With DFT (LDA), we obtain for the (11-20) surface plane of Cr3N (No. 182) (film thickness 11.5 Å) a DOS near E_F (about ±0.2 eV) of 1.002 states/eV per atom. With r2SCAN+D3(BJ), we obtain for an ultrathin sheet of HfTa2TiSe8 (No. 8) (1L) a DOS near E_F (about ±0.2 eV) of 0.440 states/eV per atom. Calculations on the (101) surface plane of Y5RuAg4 (No. 123) (film thickness 10.3 Å) with DFT-PBEsol yield a DOS near E_F (about ±0.2 eV) of 0.858 states/eV per atom. With DFT (LDA), we obtain for the (110) surface plane of Nb4WMo5 (No. 123) (film thickness 4.5 Å) (remark: doubtful) a DOS near E_F (about ±0.2 eV) of 1.498 states/eV per atom. Calculations on the (100) surface plane of Sc5Co (No. 12) (film thickness 20.3 Å) with DFT-r2SCAN yield a DOS near E_F (about ±0.2 eV) of 1.253 states/eV per atom. Calculations on the (110) surface plane of LaCoPdSb2 (No. 129) (film thickness 4.5 Å) with DFT-HSE06 yield a DOS near E_F (about ±0.2 eV) of 0.457 states/eV per atom. With DFT-HSE06, we obtain for the (001) surface plane of IrCo8 (No. 139) (film thickness 7.0 Å) (remark: doubtful: the cells may be in different spin or electronic states, so their differences needn't come from the stated change) a DOS near E_F (about ±0.2 eV) of 0.243 states/eV per atom, a spin polarization around the Fermi energy of -7.51 % and a maximum local spin moment of 2.204 μB. With DFT-r2SCAN, we obtain for the (100) surface plane of CaCo2Sb2 (No. 139) (film thickness 8.5 Å) a DOS near E_F (about ±0.2 eV) of 0.367 states/eV per atom, a spin polarization around the Fermi energy of -5.90 % and a maximum local spin moment of 1.707 μB. Calculations on the (11-20) surface of CrMo3C2N2 (P3m1) (4.2 Å film) with HSE03 yield a DOS near E_F (about ±0.2 eV) of 0.494 states/eV per atom. With DFT-PBEsol, we obtain for the (10-11) surface of Nb7Ir6 (R-3m) (8.9 Å film) a DOS near E_F (about ±0.2 eV) of 1.033 states/eV per atom. Calculations on the (100) surface plane of HfZrCN (No. 119) (film thickness 9.2 Å) with DFT-HSE06 yield a DOS near E_F (about ±0.2 eV) of 0.132 states/eV per atom. Calculations on the (010) surface plane of MoPt2Ge3 (No. 26) (film thickness 9.3 Å) with DFT-PBEsol yield a DOS near E_F (about ±0.2 eV) of 0.570 states/eV per atom.